Mg<sub>4</sub>PdRh (space group P4/mmm) was studied in r²SCAN, where its σ<sub>abs</sub>/V for a small spherical nanoparticle in water at λ = 400–700 nm equals 25 μm²/μm³ and its σ<sub>abs</sub>/V for a small spherical nanoparticle in water at λ = 700–1350 nm equals 4.8 μm²/μm³.

ClFeO<sub>2</sub>Sr (space group C2/m) was studied in r2SCAN+U, where its E above hull equals 19 meV/atom and its density equals 3.89 g/cc.

HfMg<sub>2</sub>Zr<sub>2</sub> (space group I4/mmm) was studied in r²SCAN, where its shear elastic modulus equals 40.8 GPa, its tensile modulus equals 102 GPa, its Poisson's ratio equals 0.25, its density equals 5.99 g/cc, its bulk modulus equals 67.4 GPa and its universal anisotropy equals 2.0.

Within r2SCAN+rVV10 shifted to the HSE06 gap, C<sub>5</sub>H<sub>5</sub>F<sub>3</sub>N<sub>2</sub>O<sub>3</sub> (space group P2<sub>1</sub>/c) is found to have a refractive index at 589 nm at 38° to the c axis of 1.50, a refractive index for 589 nm light polarised parallel to the b-axis of 1.69 and a refractive index at 589 nm in a direction 34° from the a axis of 1.81.